Simulation summary

r2SCAN meta-GGA run on SnGe7Si4 (P1), -1.6% biaxial strain in the (001) plane finished: longest Sn bond length in the first coordination shell = 2.586 Å, strain along the (001) plane normal = 0.614 %
r2SCAN meta-GGA run on SnHgAg2S3Se (Cm), -2% uniaxial strain along [010] finished: longest Sn bond length in the first coordination shell = 2.554 Å, mean strain normal to the load axis = 0.671 %
r2SCAN+rVV10 run on ottemannite tin sesquisulfide, -1.5% biaxial strain in the (001) plane finished: longest Sn bond length in the first coordination shell = 3.410 Å, strain along the (001) plane normal = 1.756 %
HSE06 hybrid DFT run on PtSn2HfS8 (C2/m), -3% biaxial strain in the (100) plane finished: longest Sn bond length in the first coordination shell = 2.571 Å, strain along the (100) plane normal = 2.351 %
r2SCAN meta-GGA run on Pb2GeSn (Pmm2), at 4.5 GPa finished: longest Sn bond length in the first coordination shell = 2.805 Å, volumetric change = -9.038 %
r2SCAN meta-GGA run on SnCdCuAgSeS3 (P1), +1.5% biaxial strain in the (010) plane finished: longest Sn bond length in the first coordination shell = 2.560 Å, strain along the (010) plane normal = -1.889 %
r2SCAN meta-GGA run on SnSi4Ge2C (Cm), -4.5% biaxial strain in the (001) plane finished: longest Sn bond length in the first coordination shell = 2.622 Å, strain along the (001) plane normal = 3.818 %
r2SCAN meta-GGA run on Sn2GeSi (Pmm2), -0.75% biaxial strain in the (001) plane finished: longest Sn bond length in the first coordination shell = 2.769 Å, strain along the (001) plane normal = 0.605 %
r2SCAN meta-GGA run on Pb2Sn3Si3 (Amm2), at 1 GPa finished: longest Sn bond length in the first coordination shell = 2.894 Å, volumetric change = -1.981 %
r2SCAN+D3(BJ) run on SnGe5P6 (Cm), at 3 GPa finished: longest Sn bond length in the first coordination shell = 2.587 Å, volumetric change = -6.526 %
r2SCAN meta-GGA run on Si6GeCSn4 (C2), -1.2% biaxial strain in the (001) plane finished: longest Sn bond length in the first coordination shell = 2.612 Å, strain along the (001) plane normal = 0.991 %
r2SCAN meta-GGA run on SiSn (Cm), at 3 GPa finished: longest Sn bond length in the first coordination shell = 2.782 Å, volumetric change = -4.229 %